Computed values

Si(110) surface with all other surface sites capped by H, reaction C2H2(g) → C2H2* (addition to dangling bonds; one C atom bonds to each site) at two top atoms that surface each other across a trough (bare Si and bare Si), 1.25 nm² cell by transition-state theory on rev-vdW-DF2//r2SCAN+rVV10 (remark: r2SCAN+rVV10 missed its lab check on barriers) -> log10 of the number of barrier crossings per second per free site from the gas at 1 Torr, 400 °C 4.7, log10 of the number of barrier crossings per second per free site from the gas at 1 Torr, 600 °C 4.7, log10 of the number of barrier crossings per second per free site from the gas at 1 Torr, 800 °C 4.7, log10 of the number of barrier crossings per second per free site from the gas at 1 Torr, 1000 °C 4.7
*CCCCC → *CCCC + *C on δ-Ni2Si(100) (Ni-terminated, cell axes b < a < c) by RPBE//rev-vdW-DF2 -> activation barrier relative to the adsorbed reactant 1.48 eV
a bilayer of α-In2Se3 (fourfold side up) on α-In2Se3 (fourfold side down) in AbBcA BaCcB stacking, at -4% biaxial strain, sites lettered from the bottom, anions in capitals by r2SCAN+rVV10 (remark: not checked against measurements; a layer's own planes slip at some shifts, so it may keep its form only by symmetry) -> valence-band maximum (VBM) aligned to the vacuum above the slab (at a fraction 0.17 of the Γ→M line) -4.933 eV, fraction of the VBM state localized on layer 1 from the bottom 55 %, fraction of the VBM state localized on layer 2 from the bottom 45 %, E_CBM(Γ) − E_vac (top side) -3.911 eV, projected weight of the lowest-energy conduction band state on layer 1 from the bottom 49 %, projected weight of the lowest-energy conduction band state on layer 2 from the bottom 51 %
Si-terminated (021) surface of C49-TiSi2 (indexed with a < c < b) with a layer of adsorbed Cl atoms, 1.36 nm² cell by rev-vdW-DF2 -> electron work function at a surface coverage of 7.4 nm⁻² 5.59 eV, average net Bader charge on each adsorbate at 7.4 nm^-2 -0.70 e